PbBi₂Se₄ (R3̄m) by derived from AMSET without the carriers' screening of phonons (r2SCAN's bands fitted to HSE06's, with spin-orbit coupling), and from the phonons' Boltzmann equation (r2SCAN+rVV10) -> figure of merit zT at 600 K and optimal electron doping, with κ_l scaled from its 300 K value 0.18
SrCo₂As₂ (I4/mmm) by DFT-r2SCAN -> CIE 1976 a,b chroma 4, CIELAB L* 72, a* -1, CIE 1976 colour parameter b* 4, minimum ħω_p over polarizations 2.70 eV, ratio of the second-largest to the largest principal plasma energy 0.71
ZrTa₂Al₄ (I4/mmm) by DFT-r2SCAN -> calculated density 7.64 g/cm^3, energy above the convex hull of competing phases 28 meV per atom, energy of cohesion 5.56 eV atom⁻¹, density of states at the Fermi level 0.23 per eV per atom
CuMg₁₄ZnO₁₆ (Pmmm) by r2SCAN+U -> bulk modulus B 169 GPa